Computed values

1. W2N (space group I41/amd): PBEsol + non-self-consistent spin-orbit coupling on rescaled r2SCAN geometries (remark: not checked against measurements) bulk ballistic G/A along [100] (T = 300 K) 0.890 ×10¹⁵ S/m²
2. Pt2Si (space group I4/mmm): RPBE on rescaled r2SCAN geometries (remark: not checked against measurements) bulk ballistic G/A along [1-1-1] (T = 300 K) 0.784 ×10¹⁵ S/m²
3. Al2Sc (space group Fd-3m): RPBE on rescaled r2SCAN geometries (remark: not checked against measurements) bulk ballistic G/A along [001] (T = 300 K) 0.523 ×10¹⁵ S/m²